Calculated properties

With ωB97M-V/C-PCM//B3LYP-D4, we obtain for the aqueous cleavage of the Si-Br bond of Si(SiH3)3-Br (a cluster model of silicon after a halogen's etch) by OH⁻ (4 further explicit waters, etchant at 1 mol/L, direct path with no adduct) (remark: this method missed its lab check; no saddle was found, so a constrained structure stands in for it) a ΔG_TS vs. isolated reactants (Si–O formation + Si–Br scission + H transfer, T = 25 °C) of 32.7 kJ mol⁻¹.